{"formula": "Sc2VNi9", "sg": "P4/mmm, No. 123", "case": "W_V, 1 out of 4", "xc": "DFT (r2SCAN)", "a [Å]": 3.621, "lattice constant c [Å]": 10.89, "average of the 12 shortest interatomic distances from the doping site [Å]": 2.511, "relative change in volume per atom [%]": 0.584}
{"formula": "AgBC4N4", "sg": "P-43m, No. 215", "case": "Au_B, 1 out of 4", "xc": "hybrid DFT (HSE06)", "average of the 4 shortest interatomic distances from the doping site [Å]": 1.987, "relative change in volume per atom [%]": -0.567}
{"formula": "Ag2Hg7P8Br6", "sg": "C2/m, No. 12", "case": "Zn_Ag, 1 out of 4", "xc": "DFT (r2SCAN)", "a [Å]": 12.85, "lattice parameter b [Å]": 10.92, "lattice constant c [Å]": 8.347, "average of the 2 shortest interatomic distances from the doping site [Å]": 2.603, "relative change in volume per atom [%]": 0.351}
{"formula": "Ta3W5", "sg": "P4/mmm, No. 123", "xc": "DFT (PBEsol)", "ΔEf [eV per atom]": -0.1}
{"formula": "CoNi2CuAl4", "sg": "P4mm, No. 99", "xc": "HLE17", "DOS near EF (about ±0.4 eV) [states/eV per atom]": 0.292, "spin polarisation in the vicinity of the Fermi level [%]": 4.11, "maximum site-projected spin moment [μ_B]": 0.754}
{"formula": "Ba3Ti2SnO9", "sg": "Cmm2, No. 35", "case": "V_Ti^{0}, 30-atom host supercell, chemical potentials taken from the elemental phases", "xc": "DFT (PBEsol)", "defect formation energy [eV]": 15.2}
{"formula": "CrMn5Fe2", "sg": "I4/mmm", "case": "neutral Fe-on-Mn antisite (next to 2 Cr, 4 Fe and 6 Mn), 32-atom cell, from the pure elements", "xc": "DFT (r2SCAN)", "remark": "doubtful: the cell may not be fully relaxed", "defect formation energy [eV]": -0.3}
{"formula": "PdAgF4", "sg": "P21/c, No. 14", "case": "(001) surface, film 5.6 angstroms in thickness", "xc": "SevenNet-l3i5 (machine-learned potential)", "surface energy per unit area [J/m2]": 0.1}
{"formula": "NaAgC2", "sg": "P4/mmm, No. 123", "case": "(110) surface, film 15.8 angstroms in thickness", "xc": "PBEsol+D3(BJ)", "remark": "doubtful: it includes the strain energy of another functional's geometry", "surface energy per unit area [J/m2]": 0.4}
{"formula": "VNbO4", "sg": "P-6m2", "case": "neutral O vacancy (4-fold site), 24-atom cell", "xc": "PBEsol+DMFT", "largest long-lived d-shell local moment in the paramagnetic state [μ_B]": 0.684, "largest unscreened (instantaneous) d-shell local moment [μ_B]": 1.780}
{"formula": "CaSnS2", "sg": "P4/nmm", "case": "(101) surface, 7.6 Å film", "xc": "HLE17", "calculated bandgap energy [eV]": 1.8}
{"formula": "Pu2BiSb", "sg": "P4/mmm", "xc": "DFT (r2SCAN)", "magnetic moment per atom [μ_B/atom]": 2.5}
{"formula": "Zr5In3", "sg": "Fmmm, No. 69", "case": "(110) surface, film 7.6 angstroms in thickness", "xc": "DFT (r2SCAN)", "surface energy per unit area [J/m2]": 1.4}
{"formula": "Zr6PtPd", "sg": "I4/mmm, No. 139", "case": "(100) surface, film 9.3 angstroms in thickness", "xc": "DFT (PBEsol)", "DOS near EF (about ±0.2 eV) [states/eV per atom]": 1.050}
{"formula": "V3Se", "sg": "Pm-3n", "xc": "hybrid DFT (HSE06)", "atomic volume [Å3/atom]": 13}
{"formula": "Sc3Ti5N8", "sg": "R-3m", "xc": "r2SCAN+rVV10", "DOS near EF (about ±0.4 eV) [states/eV per atom]": 0.347}